{"compound": "titanium(III) nitride", "space_group": "#225", "system": "B on N's site at the coherent twin boundary through the cations on (111)", "method": "r²SCAN", "remark": "not checked against measurements; the reference site may not be converged", "E_seg at the site nearest the fault plane, negative for binding [eV]": -0.011, "ΔE_seg (most favorable site near the fault, negative = segregation favored) [eV]": -0.030, "Δγ per 1% of sites (dilute random solution estimate) [mJ/m²]": 1.9}
{"compound": "gas-phase dissociative ionization e⁻ + ZnH(OiPr) → ZnH + OiPr⁺ (rearranged) + 2 e⁻", "method": "CCSD(T)//ωB97X-D3(BJ)", "remark": "not checked against measurements", "reaction threshold energy from thermochemistry at 0 K [eV]": 9.72}
{"compound": "a free-standing (011) film of 8 cation layers cut from polar orthorhombic (Pca21) HfO2", "system": "polar axis c, at +1.5% biaxial strain, bare", "method": "r2SCAN+rVV10", "remark": "not checked against measurements; it may have no barrier to the lower form; only metastable", "⟨dM–O⟩ for μ_2-O at the negative polar surface [angstrom]": 2.01, "⟨q_Bader⟩ of O bound to 2 cations at the P− face [e]": -1.25, "⟨dM–O⟩ for μ_3-O at the negative polar surface [angstrom]": 2.12, "⟨q_Bader⟩ of O bound to 3 cations at the P− face [e]": -1.31}
{"compound": "Al2Lu", "space_group": "#227", "system": "randomly placed Al vacancies, concentration 9% on the aluminum sublattice, 5.9 per 100 sites overall", "method": "LDA on PBEsol geometries", "electronic density of states at the Fermi energy, N(EF) [states/(eV atom)]": 0.68}
{"compound": "gaseous WF(OH)", "system": "name: fluoro(hydroxo)tungsten", "method": "ωB97X-D3(BJ)", "remark": "a ground state's spin is unsure", "zero-point vibrational energy (ZPVE) [eV]": 0.413, "lowest harmonic vibrational frequency [1/cm]": 79, "ω_max (harmonic) [1/cm]": 3987}
{"compound": "interstitial H in amorphous In-Ga-Zn-O with an In:Ga:Zn atomic ratio of 2:2:1", "system": "S5 (168-atom structural model)", "method": "HISS + transition-state theory with r2SCAN prefactors", "remark": "a learned potential made the glass; the activation energy is too high, to judge by measurements", "Ea of defect diffusion in charge state +1, 100–400 °C [eV]": 1.47, "log10 of the pre-exponential factor of the diffusion coefficient in cm²/s, q = +1, from 100 to 400 °C": -0.7}
{"compound": "ordered Hf0.5Zr0.5O2", "space_group": "#7", "system": "Vac_Zr, polar orthorhombic phase, Hf and Zr in alternate (001) planes, charge -4, atom: O with 1 Hf at 1.97 Å and 1 Zr at 1.98 Å, 2.2 Å from the defect", "method": "HSE06 ΔSCF on r2SCAN geometries", "remark": "such values missed their lab check", "O 1s core-level shift relative to the same site in the perfect crystal [eV]": -1.50, "O 1s core-level shift with respect to the site-averaged pristine bulk value [eV]": -1.73}
{"compound": "β-molybdenum monoboride", "space_group": "#63", "method": "PBEsol + Boltzmann transport", "remark": "the same calculation in r2SCAN missed its lab check", "ρph along the a axis at 373 K [μΩ·cm]": 20.3, "ρb(373 K), phonon-limited [μΩ·cm]": 16.0, "phonon-limited electrical resistivity along c at 373 K [μΩ·cm]": 14.0, "directionally averaged electron-phonon resistivity at 373 K [μΩ·cm]": 16.4}
{"compound": "amorphous In-Ga-Zn oxide (In:Ga:Zn = 1:1:2)", "system": "O atom (bonded to 1 In, 1 Ga and 2 Zn; 3.73 Å from the defect) at interstitial H (charge +1; as a hydroxyl; nearest metals Zn at 2.3 Å, In at 2.5 Å, Zn at 2.6 Å, In at 2.7 Å and Zn at 3.2 Å)", "method": "r²SCAN", "remark": "not checked against measurements; a learned potential made the glass; without the cell's charged background, about 0.2 eV higher per unit of positive charge; with the core hole its sign may differ", "ΔEB(O 1s, initial state) with respect to the pristine-film O average [eV]": 0.68, "initial-state ΔBE(O 1s) vs. the same atom without the defect [eV]": 0.01}
{"compound": "scission of surface-bound CH2C(O)O into surface-bound CH2 and CO2 on Ru(0001)", "method": "harmonic transition-state theory on r2SCAN+rVV10//rev-vdW-DF2", "remark": "the same calculation in rev-vdW-DF2 missed its lab check on barriers", "log10(kf/s⁻¹) at 200 °C": 1.7, "log10(kf/s⁻¹) at 300 °C": 3.8, "log10(kf/s⁻¹) at 400 °C": 5.4, "log10 of the reverse reaction rate per site in s⁻¹ at unit coverages and 300 °C": 4.3}
{"compound": "carborundum", "space_group": "#216", "system": "perfect screw dislocation, Burgers vector 1/2⟨110⟩, line along ⟨110⟩, core structure: shuffle set, in the middle of a six-membered ring, dipole array with cores 15 Å apart", "method": "HSE06 on r2SCAN geometries", "remark": "not checked against measurements", "dislocation energy per unit length, including core and elastic contributions [eV/Å]": 2.167}
{"compound": "neodymium-doped zinc blende GaN, 8.33 at.% on the cation sublattice", "system": "zero stress, one Ga44Nd4N48 special quasirandom structure (SQS)", "method": "PBEsol", "remark": "not checked against measurements", "cell length a [angstrom]": 4.573}